Computed values

We ran PBEsol+D3(BJ) on a sheet of AsSeCl (space group P21/m) (2 layers) and found that its CBM depth below vacuum is 4.5 eV.

When a sheet of SbP (space group R3m) (1 layer) is calculated with PBEsol+D3(BJ) (remark: doubtful), the CBM depth below vacuum is 3.6 eV.

We ran PBEsol on the (11-20) surface of NaLuPo2 (space group R-3m) (6.6 Å film) and found that its CBM depth below vacuum is 3.6 eV.

When MgCd₂O₃ (100) (space group Cmc2₁, orthorhombic) (10.5 Å slab) is calculated with r2SCAN+D3(BJ), the CBM depth below vacuum is 4.5 eV.

We ran HSE06 on IrSiTe (010) (space group P2₁/c, monoclinic) (6.3 Å slab) and found that its CBM depth below vacuum is 4.6 eV.

We ran r2SCAN on BiIn₃S₆ (010) (space group P2₁/m, monoclinic) (7.7 Å slab) and found that its CBM depth below vacuum is 4.7 eV.

When CuHgSI (100) (space group Pna2₁, orthorhombic) (10.6 Å slab) is calculated with r2SCAN, the CBM depth below vacuum is 4.0 eV.

When Ga₂AlPAs₂ (010) (space group Imm2, orthorhombic) (5.9 Å slab) is calculated with PBEsol, the CBM depth below vacuum is 5.0 eV.

When a neutral Te vacancy (3-fold site) in a sheet of Te2Se (48-atom cell) is calculated with HSE06 (remark: doubtful: the cells may differ in a second way, such as a distortion that only some of them made, so their differences needn't come from the stated change), the CBM depth below vacuum is 4.6 eV.

We ran HSEsol on a sheet of TlCuS (space group P4/nmm) (2 layers) and found that its CBM depth below vacuum is 2.5 eV.

We ran r2SCAN+rVV10 on ZrSnO₄ (001) (space group C2/c, monoclinic) (3.8 Å slab) and found that its CBM depth below vacuum is 3.7 eV.

We ran HLE16 on the neutral Te vacancy (VTe) in a sheet of SnTeS₄ (supercell size: 36 atoms) and found that its CBM depth below vacuum is 7.7 eV.

When the (11-20) surface of Cd2ZnS2Te (space group P3m1) (4.1 Å film) is calculated with vdW-DF2, the CBM depth below vacuum is 4.1 eV.

We ran WC on ordered Sn₀.₅Ge₀.₅Se₀.₅Te₀.₅ (11-20) (space group R3m, rhombohedral) (8.4 Å slab) and found that its CBM depth below vacuum is 4.1 eV.

When an ultrathin sheet of SnI₂O₆F₂ (space group P2₁, monoclinic) (N = 2 layers) is calculated with optB88-vdW (remark: doubtful), the CBM depth below vacuum is 4.6 eV.

When ordered In₀.₆Al₀.₄As₀.₈Sb₀.₂ (010) (space group Imm2, orthorhombic) (6.4 Å slab) is calculated with HSE06, the CBM depth below vacuum is 4.6 eV.